Computed values

tetragonal NiUB<sub>4</sub> in I4/mmm, point defect P<sub>B</sub> (3-fold site), sublattice concentration 1/32 by SevenNet-0 (machine-learned potential) → substitution energy 0.31 eV
Ag4CdGe2S7 in Cc, Pd substituting for Ag (site 4 of 4), 1 in 8 by r2SCAN meta-GGA → substitution energy 0.68 eV
tetragonal Ga<sub>4</sub>InP<sub>3</sub>As<sub>2</sub> in I-4m2, point defect Se<sub>As</sub>, sublattice concentration 1/6 by HSE06 hybrid DFT (remark: doubtful: it includes the strain energy of another functional's geometry) → substitution energy 0.77 eV
cubic Ag<sub>3</sub>SO<sub>4</sub>F in P-43m, point defect Cd<sub>Ag</sub>, sublattice concentration 1/12 by DFT (PBEsol) (remark: doubtful) → substitution energy -1.16 eV
hexagonal CuSrAs in P6<sub>3</sub>/mmc, point defect Pb<sub>Cu</sub>, sublattice concentration 1/8 by r2SCAN meta-GGA → substitution energy 1.83 eV
trigonal WNb<sub>3</sub>Si<sub>2</sub>C<sub>6</sub> in P3m1, point defect Sn<sub>Si</sub> (site 1 of 2), sublattice concentration 1/6 by DFT (PBEsol) → substitution energy 1.31 eV
monoclinic Hf<sub>5</sub>S<sub>6</sub>Se<sub>2</sub>Te<sub>2</sub> in Cm, point defect Lu<sub>Hf</sub> (next to 4 S, 1 Se and 1 Te), sublattice concentration 1/10 by r2SCAN+D3(BJ) (remark: doubtful) → substitution energy -0.54 eV
tetragonal Au<sub>6</sub>MgGe in P4/mmm, point defect As<sub>Ge</sub>, sublattice concentration 1/4 by PET-OMAD-S (machine-learned potential) → substitution energy 0.21 eV
tetragonal Ag<sub>2</sub>Mg<sub>6</sub>Sr in P4/mmm, point defect Y<sub>Sr</sub>, sublattice concentration 1/4 by LAK (remark: doubtful: it includes the strain energy of another functional's geometry) → substitution energy 0.29 eV
tetragonal scheelite bismuth orthovanadate in I4<sub>1</sub>/a, point defect Cd<sub>V</sub>, sublattice concentration 1/4 by DFT (PBEsol) → substitution energy 8.83 eV
trigonal MnTiTe<sub>4</sub> in P-3m1, point defect Sb<sub>Te</sub> (next to 3 Ti), sublattice concentration 1/16 by HSE06 hybrid DFT (remark: doubtful: it includes the strain energy of another functional's geometry) → substitution energy 1.15 eV
δ′-NbN in P63/mmc, Si substituting for Nb, 1 in 18 by DFT (PBEsol) → substitution energy 4.12 eV
pyrite-type palladium diselenide, point defect Cd<sub>Pd</sub>, sublattice concentration 1/8 by DFT (PBEsol) → substitution energy 0.30 eV
chalcopyrite MgSiAs2 in I-42d, Re substituting for Mg, 1 in 16 by r2SCAN meta-GGA → substitution energy 4.36 eV
1T-titanium(IV) sulfide, point defect I<sub>S</sub>, sublattice concentration 1/18 by HSE06+D3(BJ) (remark: doubtful: it includes the strain energy of another functional's geometry) → substitution energy 0.68 eV
monoclinic ZnCu<sub>2</sub>SiSe<sub>2</sub>Te<sub>2</sub> in C2, point defect As<sub>Te</sub>, sublattice concentration 1/12 by HSE06 hybrid DFT (remark: doubtful: it includes the strain energy of another functional's geometry) → substitution energy 1.13 eV